DFT results

| Formula | Symmetry | System | Functional | WF [eV] |
|---|---|---|---|---|
| Au2InLa3Mg3(10-10) slab | P-62m, hexagonal | 6.5 Å thick | r2SCAN+SOC | 2.69 |
| FeHf2In(110) slab | P4/mmm, tetragonal | 8.6 Å thick | DFT (PBEsol) | 4.26 |
| In5Ni2Zr(100) slab | I4/mmm, tetragonal | 10.8 Å thick | DFT (LDA) | 4.27 |
| Ag5Al | Cmmm | (010) surface, 18.1 Å film | DFT (PBEsol) | 4.35 |